First-principles data

When VRh in Cmmm is calculated with r²SCAN+SOC, the average DOS within approximately ±0.4 eV of the Fermi level is 0.752 states/eV per atom.